DFT results

| compound | space group | case | method | remark | result |
|---|---|---|---|---|---|
| (101) surface of α-cristobalite SiO2 with a single-silanol density of 4.9 nm⁻² | - | Sn atom (in C6H20HfN3O3Sn; bonded to O and 3 N) of the adsorbed product of the step Hf-O-H* + Sn(NMe2)4 → Hf-O-Sn(NMe2)3* + HNMe2 (earlier: HfCl4 binds at O-H and loses Cl as HCl, then H2O replaces the grafted group's Cl with OH, releasing HCl (three times)), areal coverage of 0.61 per square nanometer | HSE06 ΔSCF on r²SCAN+rVV10 geometries | its lab check passed, but had no case like this; its calibration, in a metal, may not carry over; the product may have lower forms | core-level Sn 3d5/2 binding energy (from the vacuum level of the adsorbate-free surface, calibrated to one measured line) 492.52 eV |
| surface reaction AlH2Cl_ads → AlHCl_ads + H_ads on single-crystal Ir(111) | - | - | harmonic transition-state theory on r²SCAN+rVV10//rev-vdW-DF2 | the same calculation in rev-vdW-DF2 missed its lab check on barriers; a bond is so stretched that an adsorbate may be little more than its pieces | log10 of the forward rate constant in s⁻¹ (200 °C) 11.8; log10 of the forward rate constant in s⁻¹ (300 °C) 12.1; log10 of the forward rate constant in s⁻¹ (400 °C) 12.3; log10 of the backward rate constant in s⁻¹ (300 °C, per site at unit coverages) 12.6 |
| a free-standing (110) film of 8 cation layers cut from polar orthorhombic (Pca21) ZrO2 | - | polar axis c, with 3 × (O replaced by NH) on each face per 37 Å² cell | one-shot HSE06 on r²SCAN+rVV10 orbitals and geometries | not checked against measurements; sensitive to the arrangement of H; the k-mesh can miss a band edge | electron affinity (from the bulk band edge, face with the higher vacuum level) 1.19 eV; electron affinity (from the bulk band edge, face with the lower vacuum level) 0.74 eV |
| oxygen-vacancy–fluorine complex near the interface of an amorphous SiO2 film on amorphous InGaZnO4 | - | at a depth of 0.7 Å in amorphous InGaZnO4 from interface 2 | r²SCAN | one site in one model; shallow levels aren't counted | stable charge across the gap of amorphous InGaZnO4 1 e |
| amorphous phase of InGaZnO4 (3 K/ps quench) | - | O atom (bonded to 1 In, 1 Ga and 1 Zn at 1.81 to 2.04 Å), defect-free quenched configuration #2 | r²SCAN | such values missed their lab check; a learned potential made the glass | quadrupole coupling C_Q of ¹⁷O 5.86 MHz; field-gradient asymmetry η 0.20 |
| amorphous In-Zn oxide (In:Zn = 1:1) | - | In atom (bonded to 6 O; 3.33 Å from the defect) at interstitial H (charge -1; as a hydroxyl; nearest metals Zn at 2.7 Å, In at 2.7 Å, In at 2.8 Å, Zn at 2.8 Å and In at 3.0 Å) | r²SCAN | such values missed their lab check, which had only other elements; a learned potential made the glass; it may ionize in a larger cell; metals trap two of the electrons, and in HSE06 such forms are almost never as stable as charge +1; includes a lasting rearrangement of the glass | quadrupole coupling C_Q of ¹¹⁵In 254 MHz; field-gradient asymmetry η 0.75 |
| H segregated at the Σ5 (210)[001] symmetric tilt grain boundary in fcc Rh | - | energetically preferred interstitial position, 0.81 nm² of boundary area per solute atom | r²SCAN | this method missed its lab check | segregation energy from an interstitial site in bulk Rh (negative if bound) -0.46 eV |
| As in place of one Ta atom 1.3 Å below the Al-terminated Al3Ta(110) surface | - | As relaxes off the site | rev-vdW-DF2 | - | height of As above the clean surface's top atoms 0.33 Å; displacement of As from the lattice site 1.64 Å; distance from As to the nearest Al 2.59 Å; Bader charge of As -1.31 e; largest displacement of a host atom 0.31 Å |
| single Mo adatom on the Ru_0.75W_0.25 top layer of Ru(0001) | - | - | transition-state theory on RPBE with r²SCAN+rVV10's prefactor | not checked against measurements; the added element's arrangement is assumed | rate per path of hopping in the easiest direction (25 °C) 0.034 s⁻¹; rate per path of hopping in the easiest direction (100 °C) 22 s⁻¹; rate per path of hopping in the easiest direction (250 °C) 35000 s⁻¹; rate per path of hopping in the easiest direction (400 °C) 2.1e+06 s⁻¹ |
| the reaction SiH2* → SiH* + H* on Si-terminated PtSi(011) (axes b < a < c) | - | - | harmonic transition-state theory on RPBE//rev-vdW-DF2 | - | log10 of the forward rate constant in s⁻¹ (200 °C) 7.3; log10 of the forward rate constant in s⁻¹ (300 °C) 8.3; log10 of the forward rate constant in s⁻¹ (400 °C) 9.0; log10 of the backward rate constant in s⁻¹ (300 °C, per site at unit coverages) 4.8 |
| amorphous SiBCN with 8% H (modelled as Si28B24N54C8H10) | - | reaction Si-N + H2O → Si-OH + H-N of one molecule with one Si-N bond, at one 1.74 Å bond picked as typical, with the attacked Si bonded to 4 N, and the leaving N to 1 B and 2 Si at angles of 116° and 121° to the bond | rev-vdW-DF2 on r²SCAN+rVV10 geometries | not checked against measurements; the glass is a bond-switching model; other bonds change too; this glass's gap and easiest reactions may be those of defects | energy of the molecule beside the bond before it reacts (relative to the free gas and the empty glass) 0.16 eV |
| F-doped amorphous In-Zn-O (one F_O, In:Zn = 1:2) | - | O site, first-shell Zn at 1.88, 1.92, 1.94 and 2.12 Å in the undefected cell | HISS | a learned potential made the glass; not checked against measurements; one site in one model | transition level below conduction band (+1/-1) -1.04 eV |
| gaseous ReOF⁺ | - | quartet, cation of: fluorooxorhenium | r²SCAN-D4//ωB97X-D3(BJ) | the doublet is spin-contaminated, so the true gap may differ much | electronic energy of the doublet relative to the quartet 0.42 eV |
| H at an interstitial site in amorphous Ga-Zn oxide (Ga:Zn = 2:1 at. ratio) | - | independent structural model 6 with 168 atoms | DD-PBE0 + transition-state theory with r²SCAN prefactors | a learned potential made the glass; the activation energy is too high, to judge by measurements | log10 of the defect's diffusivity in cm²/s (at 100 °C, Fermi level at the conduction band minimum, with trapping at charge -1) -28.6; log10 of the defect's diffusivity in cm²/s (at 200 °C, Fermi level at the conduction band minimum, with trapping at charge -1) -22.7; log10 of the defect's diffusivity in cm²/s (at 300 °C, Fermi level at the conduction band minimum, with trapping at charge -1) -18.9; log10 of the defect's diffusivity in cm²/s (at 400 °C, Fermi level at the conduction band minimum, with trapping at charge -1) -16.3 |
| wurtzite polymorph of AlN with P substituting for 2.08 of every 100 anions | - | Al48PN47 periodic cell, no epitaxial constraint, relaxed lattice, free of domain walls | GGA-PBEsol | not checked against measurements | elastic constant C11 368 GPa; elastic constant C12 134 GPa; elastic constant C13 105 GPa; elastic constant C33 345 GPa; elastic constant C44 107 GPa |
| beta-silicon nitride | - | Rh substitutional on Si (Rh_Si), total magnetic moment 2 μB for q = -1 and 3 μB for q = -2 | r²SCAN | this method missed its lab check | transition level above valence band (-1/-2) 2.83 eV; transition level below conduction band (-1/-2) 2.16 eV |
| amorphous indium gallium zinc oxide with an atomic ratio of In:Ga:Zn = 2:1:1 | - | O atom (neighbours In at 2.06 Å (which has 5 O), In at 2.13 Å (6 O), In at 2.15 Å (5 O); 2.97 Å from the defect) at an O vacancy (charge +2; the missing O was bonded to 1 In and 2 Ga; nearest metals In at 2.1 Å, Ga at 2.6 Å, Ga at 2.7 Å, Zn at 3.2 Å and In at 3.3 Å) | r²SCAN ΔSCF | not checked against measurements; a learned potential made the glass; without the cell's charged background, about 0.2 eV higher per unit of positive charge | core-level O 1s binding-energy shift (relative to its element's mean in the defect-free film) -1.02 eV |
| Al5W | #182 | Al self-interstitial (Al_i) | r²SCAN | not checked against measurements | migration volume (along c) 4.4 Å³; Vineyard attempt frequency (along c) 0.74 THz; magnitude of the saddle's imaginary frequency (along c) 1.6 THz |
| perovskite SrHfO3 | - | (001) film at -2% biaxial strain, space group P21/m | r²SCAN+rVV10 | not checked against measurements | strain energy relative to the stress-free cell 56.5 meV per formula unit; mean in-plane stress (positive if tensile) -6.6 GPa |
| anatase TiO2 with 4 Al for Ti and 4 Sb for Ti in 8 formula units | - | lowest arrangement found, stress-free, space group P2/c | r²SCAN+rVV10 | not checked against measurements | share of O in the valence band edge 0.98; share of O in the conduction band edge 0.51; share of Sb in the conduction band edge 0.40; share of Al in the conduction band edge 0.09 |
| dissociative ionization of gaseous ReS by electron impact to form Re⁺ + S + 2 e⁻ | - | - | r²SCAN-D4//ωB97X-D3(BJ) | not checked against measurements; a ground state's spin is unsure | thermochemical threshold energy at 0 K 11.88 eV |
| single Zn atom adsorbed on Zn(0001) | - | - | transition-state theory on PBEsol with r²SCAN+rVV10's prefactor | the same calculation in r2SCAN+rVV10 missed its lab check on barriers; only a scale, as the barrier is under 3 kT | rate per path of hopping in the easiest direction (25 °C) 3.8e+11 s⁻¹; rate per path of hopping in the easiest direction (100 °C) 4.2e+11 s⁻¹; rate per path of hopping in the easiest direction (250 °C) 4.7e+11 s⁻¹; rate per path of hopping in the easiest direction (400 °C) 5e+11 s⁻¹ |
| amorphous Ta2O5 with 4.7×10¹⁴ OH/cm² | - | reaction MoOF4 → MoOF3* + F*, 1.27 nm² supercell, gas pressure 10 Pa | transition-state theory on optB88-vdW//r²SCAN+rVV10 | r2SCAN+rVV10 missed its lab check on sticking probabilities; includes a surface proton's move; one patch of a glass that a learned potential made; the slab has a lower form; with estimated vibrations | log10 of the rate constant of the reaction from the adsorbed state in s⁻¹ (250 °C) 6.2 |
| the gas-phase dissociative electron attachment e⁻ + HfHF3 → HfHF2 + F⁻ | - | - | r²SCAN-D4//ωB97X-D3(BJ) | not checked against measurements | thermochemical threshold energy at 0 K 3.82 eV |